Simulation summary

BaO5PtSm2 (space group P4/mbm, tetragonal), small hole polaron; DFT (r2SCAN); trapping energy 0.41 eV; level above valence band 1.18 eV; distortion energy 0.77 eV; hopping barrier 0.25 eV
Sc2GeSe4 (space group Fd-3m), Sc on Ge's site, in the growth that favours it most; r2SCAN+rVV10 with HSE06 band edges; formation energy with Fermi level at valence band top (charge +1) 0.30 eV; formation energy with Fermi level at valence band top (charge 0) 1.53 eV
C16H6O8Pb2 (space group C2/m, monoclinic), H-site vacancy, 8j, frac. coords. 0.09 0.38 0.72; r2SCAN+rVV10 with HSE06 band edges; zero phonon line (electron capture at charge +1) 1.70 eV; relaxation energy (electron capture at charge +1) 1.31 eV
GaS3Y (space group Ama2, orthorhombic), Ga-site vacancy; hybrid DFT (HSE06); transition level above valence band (+3/+1) 0.40 eV; transition level below conduction band (+3/+1) 2.45 eV; transition level above valence band (+1/-1) 1.54 eV; transition level below conduction band (+1/-1) 1.30 eV; transition level above valence band (-1/-3) 2.18 eV; transition level below conduction band (-1/-3) 0.66 eV
Al3CuLa (space group I4mm, tetragonal), neutral Cu-site vacancy, Cu-rich regime; DFT (r2SCAN); formation energy 1.70 eV
Hf3ZrO8 (space group P1), Al on Zr's site; r2SCAN with HSE06 band edges (remark: further charges may be stable); transition level above valence band (+1/-1) 1.12 eV; transition level below conduction band (+1/-1) 4.66 eV
trirutile magnesium tantalate, Ti-on-Ta substitution; r2SCAN with HSE06 band edges (remark: further charges may be stable); emission width at 300 K (electron capture at charge 0) 0.72 eV
Na2LiGaAs2 (space group Cmce), (110) surface, ending in Na over As and Ga; DFT (r2SCAN); surface energy 0.60 J/m2
CoHfSi (001) surface (space group Pnma, orthorhombic), Co-terminated, with Si beneath; DFT (r2SCAN); surface energy 2.50 J/m2
wurtzite gallium nitride, Al–Ge complex (Al_Ga–Ge_Ga); DFT (r2SCAN); binding energy (positive if they attract) (Al_Ga(0) + Ge_Ga(+1) → Al_Ga–Ge_Ga(+1)) -0.01 eV
B3O9RbZn4 (space group P2/c, monoclinic), Ba-on-Rb substitution; hybrid DFT (HSE06); transition level above valence band (+1/-1) 4.38 eV; transition level below conduction band (+1/-1) 0.38 eV
Ba2CaWO6 (space group I4/m), K on Ba's site; hybrid DFT (HSE06) (remark: further charges may be stable); transition level above valence band (+1/-1) 0.83 eV; transition level below conduction band (+1/-1) 3.50 eV